Relaxed structures from a DFT study of an N vacancy near the interface of amorphous Al2O3 on amorphous Si3N4

They can include metastable forms and reference structures, such as a clean host or a free molecule. Learned potentials proposed many of the starting structures, and made any amorphous part.

A periodic cell (Al52N71O78Si54, charge -3), relaxed in r2SCAN:
255
Lattice="11 0 0 0 11 0 0 0 22.616" pbc="T T T"
Si 0.799 3.364 -0.001
Al 9.347 5.519 0.038
Si 1.032 6.582 0.04
Si 5.857 1.189 0.239
N 6.727 2.686 0.245
O 0.21 4.96 0.249
N 4.524 4.726 0.258
N 10.759 1.977 0.438
O 10.678 7.487 0.377
N 0.116 10.247 0.442
Si 6.034 4.21 0.746
Si 10.035 8.965 0.693
Al 2.001 9.832 0.781
N 2.258 3.311 0.872
Al 8.762 2.389 0.96
O 8.598 0.57 1.115
Si 3.164 1.798 1.08
N 1.998 0.603 1.296
Si 3.053 7.054 1.282
Si 3.2 4.713 1.367
N 6.866 9.153 1.395
Si 0.334 0.679 1.522
N 8.797 6.032 1.713
N 6.049 0.596 1.819
N 2.396 8.537 2.033
Si 7.477 10.718 1.997
N 6.42 4.667 2.345
N 4.648 6.978 2.329
N 9.473 9.008 2.269
Si 5.791 8.311 2.481
N 4.023 1.879 2.561
Si 8.637 7.495 2.632
N 8.821 3.169 2.695
Si 8.122 4.747 2.666
Si 4.845 0.38 3.052
N 3.685 4.486 3.059
N 4.775 9.566 3.086
N 10.936 0.314 3.152
Si 5.089 5.49 3.175
N 7.058 7.478 3.325
Si 3.142 9.213 3.43
Si 9.685 10.148 3.597
N 8.086 10.819 3.642
Si 3.372 2.931 3.739
N 2.84 10.914 3.899
N 1.673 2.493 3.974
Si 1.338 0.817 4.089
N 0.344 4.955 4.142
N 9.46 7.239 4.065
Si 8.828 3.124 4.45
N 5.593 0.706 4.548
N 8.404 4.988 4.457
Si 10.107 5.832 4.7
Si 7.199 6.461 4.712
N 5.683 5.653 4.804
Si 7.202 0.473 4.977
Si 0.691 3.567 4.96
N 2.693 8.753 5.077
N 10.01 9.515 5.172
N 7.638 2.24 5.311
N 4.026 2.767 5.354
N 10.212 2.803 5.49
Si 9.279 7.995 5.608
Si 2.73 10.44 5.614
N 1.169 0.2 5.712
Si 4.897 1.382 5.916
N 7.572 7.528 5.981
N 10.16 6.672 6.239
N 7.181 10.356 6.341
Si 5.172 5.562 6.433
Si 2.858 7.792 6.443
Si 10.846 10.417 6.383
N 1.5 3.687 6.476
N 3.83 0.258 6.63
Si 3.168 3.424 6.684
N 4.544 7.247 6.686
Si 7.152 2.979 6.846
N 9.704 0.525 7.038
N 3.753 4.952 7.018
Si 7.108 8.712 7.087
N 6.027 1.704 7.207
Si 10.002 2.187 7.181
N 1.75 6.697 7.198
N 6.297 4.491 7.325
Si 0.08 6.468 7.587
Si 8.328 10.723 7.557
N 3.073 8.991 7.747
N 8.718 9.014 7.689
N 0.353 9.4 7.66
N 8.614 2.958 7.828
N 3.462 2.51 8.116
Si 0.9 3.864 8.092
Si 3.529 0.82 8.237
Si 2.876 5.829 8.205
Si 4.449 8.031 8.204
N 0.257 2.339 8.443
N 10.735 5.012 8.456
N 6.062 8.507 8.495
Si 1.761 9.641 8.625
Si 10.076 8.804 8.664
N 2.043 0.299 8.831
Si 6.247 1.208 8.864
N 7.604 0.136 9.05
N 2.139 4.566 9.029
N 10.516 7.273 9.016
Si 6.094 4.217 9.137
N 3.68 6.903 9.32
N 4.766 0.557 9.424
Si 8.313 3.333 9.519
N 6.714 2.658 9.581
Si 3.259 3.425 9.583
Si 1.163 1.513 9.694
N 7.548 4.943 9.767
N 4.637 4.329 10.005
Si 10.77 5.914 9.973
N 9.839 9.736 10.015
N 1.519 9.095 10.229
Si 6.018 8.448 10.256
Si 8.306 10.332 10.426
N 2.287 2.487 10.627
O 5.96 6.864 10.732
Al 2.962 8.055 10.704
N 4.515 9.133 10.727
N 9.388 2.947 10.764
Si 0.258 10.011 10.947
N 0.244 0.783 10.957
Al 4.545 5.832 11.023
O 1.003 6.057 11.004
Si 4.493 10.833 10.973
O 9.6 5.539 11.064
Si 7.923 5.907 11.134
N 7.317 9.116 11.11
Si 9.81 1.535 11.58
N 8.637 0.355 11.719
O 3.139 0.173 11.834
O 3.396 6.865 11.974
N 5.63 0.306 12.17
Al 2.67 1.793 12.296
Al 9.401 4.048 12.266
O 0.031 9.543 12.434
Al 7.628 7.882 12.491
O 7.771 4.764 12.553
Al 1.127 5.802 12.724
O 5.008 5.181 12.805
Al 7.336 0.131 12.927
O 4.05 2.73 13.096
O 9.836 2.288 13.161
O 10.748 4.663 13.197
O 2.127 4.428 13.348
Al 5.354 1.65 13.441
Al 4.43 7.167 13.443
O 6.274 7.198 13.47
Al 4.937 10.091 13.542
O 1.472 1.711 13.709
O 1.184 7.158 13.739
O 8.943 8.233 13.736
Al 9.933 9.719 13.69
Al 6.601 5.425 13.783
O 7.072 1.683 13.928
Al 0.744 3.375 13.909
O 3.978 8.761 13.908
Al 3.798 4.382 13.958
O 6.646 9.835 14.024
O 8.789 10.89 14.288
O 4.477 0.499 14.518
Al 8.79 1.708 14.757
O 3.887 6.136 14.792
O 0.294 9.875 14.876
Al 1.006 0.545 15.035
Al 0.892 8.209 15
O 7.922 5.957 15.101
O 5.999 4.266 15.166
Al 8.815 7.445 15.346
O 8.756 3.387 15.466
Al 7.465 10.246 15.571
O 10.527 1.285 15.719
O 0.621 3.55 15.681
O 3.434 3.655 15.675
O 10.531 7.411 15.933
O 2.327 0.162 16.13
Al 4.265 0.269 16.237
Al 7.533 4.575 16.191
Al 3.123 6.781 16.195
O 2.208 8.297 16.184
O 8.13 8.76 16.342
O 8.172 0.867 16.43
Al 5.001 3.473 16.514
O 1.784 5.68 16.548
Al 10.099 3.513 16.584
O 6.046 10.666 16.56
Al 2.022 3.936 16.693
O 4.92 1.771 16.888
Al 0.161 6.249 17.099
O 9.805 5.131 17.247
Al 2.318 9.732 17.249
Al 9.906 0.813 17.335
Al 6.652 1.321 17.313
O 6.858 3.203 17.386
O 6.81 5.679 17.556
O 4.16 6.831 17.623
O 3.957 10.125 17.619
O 9.597 2.489 17.954
O 9.577 10.201 18.041
O 4.569 4.154 18.106
Al 5.858 6.981 18.198
Al 8.215 8.959 18.208
O 1.512 3.451 18.329
O 6.362 8.614 18.303
O 0.481 0.839 18.391
O 1.302 9.3 18.569
Al 5.438 10.13 18.615
O 0.8 6.457 18.709
Al 6.324 4.348 18.758
O 8.943 7.439 18.842
O 6.704 0.456 18.89
Al 3.666 6.262 19.272
Al 10.949 10.311 19.279
Al 1.499 1.932 19.435
Al 9.21 3.178 19.491
Al 9.182 5.806 19.461
O 7.931 4.507 19.609
O 3.287 1.826 19.706
Al 4.054 3.402 19.695
O 10.35 4.495 19.744
O 5.376 6.176 19.808
Al 1.238 7.842 19.763
Al 1.11 4.832 19.868
O 3.059 7.77 19.926
O 2.957 4.833 19.971
O 8.012 9.496 20.017
O 5.739 3.448 20.213
O 4.528 10.167 20.164
Al 7.901 0.34 20.322
O 8.159 2.149 20.422
O 10.84 8.804 20.378
O 9.808 0.29 20.472
Al 9.18 8.218 20.614
O 1.444 0.565 20.735
Al 3.367 0.361 20.99
O 1.051 3.22 20.958
O 1.081 6.379 21.023
O 9.123 6.477 21.132
Al 4.083 8.664 21.174
Al 7.298 3.559 21.272
O 5.87 8.108 21.492
Al 10.964 0.568 21.714
O 6.736 0.093 21.796
Al 5.329 6.273 21.854
O 2.936 9.772 21.942
O 6.797 5.211 22.158
O 8.786 8.928 22.24
Al 6.982 9.277 22.203
O 8.904 3.822 22.336
N 4.208 1.294 22.405
O 3.862 7.272 22.399

A periodic cell (Al52N71O78Si54, charge -1), relaxed in r2SCAN:
255
Lattice="11 0 0 0 11 0 0 0 22.616" pbc="T T T"
Si 0.825 3.365 0.003
Si 0.938 6.497 0.073
Si 5.854 1.147 0.239
N 6.714 2.656 0.238
N 4.573 4.719 0.248
O 0.284 4.91 0.273
O 10.672 7.52 0.347
N 10.766 1.977 0.433
N 0.106 10.254 0.439
Si 10.028 8.969 0.675
Si 6.044 4.158 0.785
Al 1.976 9.807 0.81
Al 8.807 2.37 0.95
N 2.306 3.271 0.85
O 8.606 0.557 1.11
Si 3.175 1.763 1.089
N 1.996 0.584 1.32
Si 2.97 7.006 1.266
Si 3.223 4.687 1.353
N 6.882 9.112 1.407
Si 0.33 0.676 1.51
N 8.761 6.027 1.688
N 6.066 0.556 1.814
Si 7.5 10.685 1.994
N 2.379 8.504 2.059
N 4.665 6.949 2.33
N 9.466 9.009 2.256
N 6.441 4.623 2.369
Si 5.798 8.277 2.493
N 4.046 1.849 2.567
Si 8.639 7.49 2.618
N 8.851 3.153 2.685
Si 8.148 4.729 2.675
Si 4.863 0.345 3.043
N 10.931 0.321 3.143
N 3.715 4.459 3.05
N 4.785 9.538 3.09
Si 5.104 5.476 3.173
N 7.08 7.472 3.359
Si 3.156 9.177 3.433
Si 9.702 10.138 3.581
N 8.098 10.788 3.641
Si 3.399 2.915 3.737
N 2.84 10.886 3.873
N 1.707 2.483 3.99
N 9.52 7.21 4.02
Si 1.349 0.814 4.051
N 0.395 4.92 4.125
Si 8.866 3.095 4.436
N 5.604 0.672 4.549
N 8.444 4.969 4.457
Si 10.168 5.811 4.671
Si 7.229 6.428 4.718
N 5.708 5.63 4.807
Si 7.214 0.426 4.966
Si 0.726 3.553 4.975
N 2.744 8.754 5.126
N 10.047 9.502 5.158
N 7.678 2.187 5.289
N 4.041 2.761 5.371
N 10.243 2.789 5.498
Si 9.36 7.96 5.557
Si 2.734 10.457 5.571
N 1.186 0.224 5.686
Si 4.902 1.357 5.902
N 7.664 7.463 5.999
N 10.279 6.675 6.2
N 7.217 10.302 6.343
Si 5.204 5.511 6.424
Si 10.894 10.409 6.355
N 1.506 3.709 6.523
Si 2.953 7.806 6.492
N 3.821 0.246 6.619
Si 3.178 3.42 6.702
N 4.636 7.221 6.723
Si 7.183 2.897 6.806
N 9.752 0.496 7.05
N 3.793 4.936 7.068
Si 7.203 8.658 7.082
N 6.055 1.63 7.191
Si 10.045 2.16 7.17
N 6.289 4.371 7.272
N 1.85 6.71 7.258
Si 8.371 10.689 7.546
Si 0.167 6.487 7.575
N 0.455 9.412 7.628
N 8.785 8.999 7.699
N 8.629 2.872 7.824
N 3.196 8.956 7.853
N 3.496 2.503 8.136
Si 0.883 3.907 8.145
Si 3.531 0.808 8.214
Si 4.568 7.979 8.242
Si 2.94 5.814 8.262
N 0.26 2.362 8.483
N 10.697 5.053 8.479
N 6.193 8.414 8.561
Si 10.167 8.851 8.623
Si 1.834 9.63 8.636
N 2.056 0.299 8.83
Si 6.272 1.11 8.83
Si 6.048 4.059 9.045
N 10.672 7.352 8.97
N 7.627 0.05 9.054
N 2.153 4.576 9.09
N 4.778 0.465 9.371
N 3.836 6.862 9.402
Si 8.303 3.242 9.483
N 6.713 2.545 9.587
Si 3.272 3.406 9.605
N 7.516 4.812 9.59
Si 1.194 1.516 9.685
N 4.675 4.289 10.018
Si 10.593 6.024 9.957
N 9.933 9.781 9.982
Si 6.205 8.435 10.294
N 1.617 9.128 10.274
Si 8.4 10.327 10.433
N 2.345 2.429 10.641
Al 3.082 8.104 10.703
N 9.365 3.076 10.826
Si 7.677 5.742 10.911
O 9.23 6.184 10.939
O 6.307 6.745 10.854
N 4.714 9.096 10.857
Si 4.594 10.842 10.942
N 0.286 0.821 10.985
Si 0.315 10.03 10.964
Al 4.58 5.792 11.055
O 0.736 5.923 11.069
N 7.49 9.046 11.197
Si 9.857 1.599 11.566
N 8.666 0.436 11.668
O 3.266 0.089 11.94
O 3.447 6.896 11.959
N 5.685 0.449 12.112
Al 2.664 1.748 12.319
Al 9.239 4.007 12.435
O 7.676 4.978 12.45
O -0.001 9.568 12.435
O 4.984 5.157 12.803
Al 0.959 5.813 12.771
Al 7.359 0.316 12.878
Al 7.306 8.469 12.975
O 3.993 2.776 13.075
O 9.84 2.329 13.184
O 2.003 4.453 13.35
O 10.578 4.723 13.264
Al 5.358 1.774 13.426
Al 4.734 10.258 13.387
O 6.163 7.25 13.479
Al 4.305 7.277 13.486
O 1.444 1.704 13.708
O 1.169 7.211 13.703
Al 9.942 9.728 13.723
Al 6.499 5.496 13.827
O 8.882 8.274 13.795
O 7.094 1.792 13.906
Al 0.644 3.366 13.906
Al 3.696 4.41 13.942
O 3.925 8.881 13.928
O 6.62 9.861 13.876
O 8.748 10.917 14.247
O 4.476 0.61 14.472
Al 8.806 1.717 14.837
O 3.832 6.175 14.777
O 0.288 9.877 14.89
Al 0.906 8.217 15.015
Al 1.006 0.546 15.056
O 7.87 5.98 15.073
O 5.97 4.29 15.158
Al 8.823 7.429 15.396
O 8.75 3.426 15.461
Al 7.474 10.281 15.545
O 10.505 1.263 15.706
O 0.573 3.544 15.678
O 3.404 3.689 15.659
O 10.536 7.42 15.928
O 2.349 0.141 16.108
Al 4.271 0.275 16.198
Al 7.491 4.586 16.196
Al 3.099 6.762 16.238
O 2.217 8.294 16.195
O 8.104 8.786 16.311
O 8.167 0.887 16.427
O 6.035 10.721 16.399
Al 4.963 3.482 16.521
O 1.739 5.677 16.515
Al 10.074 3.576 16.619
Al 1.985 3.933 16.688
O 4.88 1.78 16.883
Al 0.157 6.284 17.133
Al 6.612 1.32 17.291
O 9.766 5.195 17.251
Al 2.351 9.732 17.268
Al 9.919 0.835 17.359
O 6.823 3.211 17.363
O 6.798 5.689 17.55
O 4.147 6.813 17.64
O 3.998 10.139 17.605
O 9.591 2.518 17.953
O 9.576 10.213 18.023
O 4.545 4.156 18.115
Al 5.844 6.986 18.213
Al 8.205 8.978 18.19
O 1.504 3.447 18.315
O 6.341 8.627 18.27
O 0.48 0.851 18.38
O 1.328 9.312 18.582
O 0.85 6.469 18.709
Al 5.401 10.105 18.694
O 6.668 0.419 18.845
Al 6.295 4.36 18.765
O 8.961 7.457 18.775
Al 3.662 6.243 19.302
Al 10.963 10.317 19.276
Al 1.489 1.944 19.445
Al 9.136 5.816 19.404
Al 9.218 3.185 19.517
O 7.909 4.489 19.599
O 3.274 1.811 19.719
Al 4.025 3.39 19.706
O 10.332 4.535 19.722
O 5.389 6.153 19.81
Al 1.243 7.843 19.795
Al 1.09 4.855 19.914
O 3.066 7.759 19.938
O 2.943 4.821 20
O 7.994 9.489 19.98
O 5.716 3.44 20.217
O 4.497 10.143 20.207
Al 7.894 0.31 20.299
O 8.127 2.111 20.361
O 10.829 8.809 20.357
O 9.796 0.286 20.459
Al 9.171 8.242 20.591
O 1.423 0.548 20.723
O 1.026 3.204 20.938
Al 3.328 0.34 21.011
O 1.049 6.392 21.036
O 8.996 6.515 21.071
Al 7.256 3.45 21.237
Al 4.049 8.64 21.214
O 5.852 8.088 21.517
Al 10.948 0.563 21.709
O 6.735 0.068 21.783
Al 5.318 6.279 21.912
O 2.889 9.746 21.957
O 6.877 5.245 22.226
O 8.773 8.951 22.217
Al 6.968 9.26 22.22
O 8.873 3.781 22.264
N 4.208 1.246 22.414
O 3.827 7.246 22.409
Al 8.778 5.535 22.541

A periodic cell (Al52N71O78Si54, charge +1), relaxed in r2SCAN:
255
Lattice="11 0 0 0 11 0 0 0 22.616" pbc="T T T"
Al 8.532 5.448 0.009
Si 5.799 1.135 0.236
N 6.593 2.67 0.232
O 0.136 4.83 0.215
N 4.494 4.813 0.267
N 10.739 1.972 0.418
O 0.079 7.612 0.477
N 0.108 10.27 0.454
Si 10.113 8.939 0.731
N 2.25 3.328 0.826
Si 5.935 4.148 0.797
Al 1.987 9.854 0.79
Al 8.802 2.358 0.981
O 8.578 0.566 1.093
Si 3.152 1.811 1.079
N 1.982 0.626 1.308
Si 3.111 4.767 1.342
Si 3.24 7.125 1.417
N 6.901 9.131 1.401
Si 0.319 0.692 1.523
N 8.745 6.028 1.704
N 6.026 0.56 1.81
N 2.432 8.547 2.022
Si 7.473 10.712 1.993
N 9.506 8.987 2.28
N 6.414 4.635 2.351
N 4.718 6.976 2.354
N 4.035 1.909 2.548
Si 5.842 8.333 2.524
Si 8.639 7.498 2.647
N 8.83 3.151 2.692
Si 8.127 4.721 2.706
N 3.657 4.518 3.024
N 10.924 0.332 3.147
Si 4.829 0.381 3.055
N 4.791 9.557 3.104
Si 5.098 5.463 3.195
N 7.08 7.489 3.371
Si 3.158 9.218 3.445
Si 9.696 10.142 3.597
N 8.087 10.792 3.631
Si 3.371 2.954 3.732
N 2.853 10.922 3.864
N 1.69 2.505 3.981
Si 1.34 0.836 4.061
N 0.377 4.93 4.122
N 9.486 7.206 4.055
N 5.595 0.704 4.542
Si 8.862 3.091 4.453
N 8.422 4.963 4.467
Si 10.163 5.82 4.697
Si 7.232 6.438 4.734
N 5.699 5.64 4.804
Si 7.204 0.434 4.969
Si 0.714 3.57 4.984
N 2.735 8.772 5.113
N 10.041 9.506 5.163
N 7.673 2.186 5.291
N 4.03 2.793 5.356
N 10.239 2.792 5.5
Si 9.341 7.972 5.596
Si 2.737 10.475 5.58
N 1.184 0.227 5.678
Si 4.897 1.389 5.901
N 7.643 7.47 6.016
N 10.266 6.679 6.218
N 7.209 10.314 6.343
Si 5.197 5.524 6.431
Si 10.89 10.415 6.359
N 1.497 3.721 6.524
Si 2.943 7.816 6.485
N 3.82 0.271 6.613
Si 3.169 3.438 6.702
N 4.631 7.237 6.71
Si 7.181 2.907 6.809
N 9.751 0.505 7.047
N 3.784 4.953 7.066
Si 7.187 8.673 7.091
N 6.05 1.645 7.19
Si 10.044 2.166 7.179
N 6.286 4.383 7.265
N 1.841 6.723 7.258
Si 8.37 10.701 7.546
Si 0.161 6.495 7.589
N 0.45 9.415 7.626
N 8.786 9.006 7.684
N 8.628 2.881 7.821
N 3.191 8.975 7.833
N 3.495 2.514 8.129
Si 3.528 0.821 8.214
Si 0.88 3.913 8.152
Si 4.561 7.994 8.232
Si 2.932 5.827 8.265
N 0.257 2.368 8.487
N 10.696 5.059 8.488
N 6.181 8.434 8.562
Si 10.162 8.86 8.627
Si 1.831 9.639 8.632
N 2.051 0.307 8.824
Si 6.27 1.12 8.831
Si 6.047 4.07 9.041
N 10.653 7.359 8.981
N 7.63 0.062 9.06
N 2.152 4.583 9.091
N 4.774 0.472 9.371
N 3.832 6.879 9.394
Si 8.302 3.247 9.481
N 6.71 2.556 9.584
Si 3.272 3.414 9.603
N 7.519 4.822 9.582
Si 1.191 1.52 9.689
N 4.674 4.302 10.008
Si 10.598 6.027 9.965
N 9.933 9.795 9.984
Si 6.199 8.444 10.294
N 1.619 9.135 10.268
Si 8.402 10.336 10.442
N 2.349 2.428 10.638
Al 3.079 8.11 10.699
N 9.36 3.066 10.825
O 6.306 6.754 10.848
Si 7.672 5.747 10.906
N 4.712 9.105 10.873
Si 4.599 10.85 10.942
N 0.293 0.824 11.001
Al 4.58 5.8 11.044
O 9.244 6.139 10.966
Si 0.319 10.03 10.967
O 0.754 5.945 11.064
N 7.487 9.054 11.194
Si 9.861 1.603 11.58
N 8.688 0.415 11.71
O 3.279 0.085 11.971
O 3.451 6.904 11.956
N 5.69 0.456 12.116
Al 2.652 1.749 12.318
Al 9.249 4.05 12.396
O 7.665 4.983 12.446
O 0.021 9.542 12.438
O 4.987 5.146 12.784
Al 0.973 5.824 12.762
Al 7.352 0.318 12.896
Al 7.29 8.484 12.967
O 3.988 2.77 13.065
O 9.848 2.353 13.197
O 1.998 4.452 13.344
O 10.576 4.752 13.258
Al 5.359 1.781 13.417
Al 4.691 10.276 13.375
Al 4.303 7.298 13.475
O 6.158 7.257 13.474
O 1.435 1.718 13.722
O 1.212 7.207 13.714
Al 9.929 9.765 13.69
Al 6.486 5.502 13.801
O 8.87 8.304 13.794
O 7.092 1.8 13.927
Al 0.622 3.379 13.885
Al 3.695 4.404 13.909
O 6.62 9.868 13.896
O 3.92 8.891 13.966
O 8.748 10.93 14.288
O 4.491 0.621 14.487
Al 8.792 1.726 14.838
O 3.859 6.169 14.757
O 0.266 9.912 14.89
Al 0.909 8.259 14.974
Al 0.99 0.577 15.069
O 7.869 5.979 15.072
O 5.966 4.288 15.154
Al 8.817 7.438 15.365
O 8.755 3.426 15.496
O 3.415 3.651 15.633
Al 7.473 10.254 15.565
O 0.566 3.6 15.668
O 10.5 1.321 15.759
O 10.539 7.414 15.892
O 2.337 0.159 16.117
Al 4.271 0.271 16.2
Al 7.474 4.565 16.152
Al 3.144 6.795 16.198
O 2.188 8.289 16.202
O 8.11 8.752 16.363
O 6.04 10.702 16.445
O 8.173 0.878 16.462
Al 4.965 3.457 16.496
O 1.824 5.669 16.514
Al 10.093 3.505 16.632
Al 2.007 3.921 16.647
O 4.88 1.765 16.927
Al 0.251 6.289 17.03
Al 6.617 1.305 17.311
O 9.806 5.207 17.255
Al 2.333 9.741 17.251
Al 9.874 0.817 17.386
O 6.826 3.204 17.356
O 6.901 5.694 17.587
O 4.198 6.827 17.607
O 3.985 10.114 17.59
O 9.581 2.52 18.017
O 4.565 4.18 18.082
O 9.547 10.181 18.088
Al 5.878 6.977 18.219
O 1.474 3.456 18.288
O 6.355 8.62 18.322
Al 8.182 8.961 18.259
O 0.451 0.832 18.373
O 1.325 9.317 18.583
Al 6.32 4.335 18.748
O 0.816 6.476 18.658
Al 5.392 10.105 18.664
O 6.696 0.385 18.866
Al 9.159 5.654 18.933
O 8.865 7.378 18.985
Al 3.682 6.227 19.245
Al 10.967 10.312 19.303
Al 1.463 1.917 19.419
Al 9.24 3.152 19.613
Al 4.02 3.374 19.643
O 7.934 4.488 19.605
O 3.245 1.807 19.683
O 10.33 4.55 19.703
Al 1.271 7.843 19.732
Al 1.114 4.793 19.778
O 5.384 6.154 19.811
O 2.943 4.807 19.938
O 3.075 7.729 19.921
O 7.988 9.437 20.107
O 5.703 3.421 20.183
O 4.487 10.153 20.184
Al 7.878 0.288 20.329
O 8.107 2.086 20.398
O 10.853 8.759 20.37
O 9.777 0.259 20.479
Al 9.213 8.185 20.634
O 1.389 0.533 20.7
O 0.99 3.176 20.892
Al 3.307 0.349 20.985
O 1.1 6.335 20.987
Al 7.186 3.39 21.24
Al 4.028 8.673 21.189
O 9.484 6.438 21.462
O 5.822 8.076 21.55
Al 10.932 0.55 21.72
O 6.71 0.056 21.797
Al 5.239 6.307 21.878
O 2.857 9.77 21.919
O 6.793 5.271 22.179
Si 0.036 6.302 22.166
Al 7.003 9.241 22.202
O 8.771 3.739 22.284
O 8.843 8.785 22.291
N 4.161 1.264 22.393
O 3.734 7.326 22.433
Si 0.786 3.326 22.57
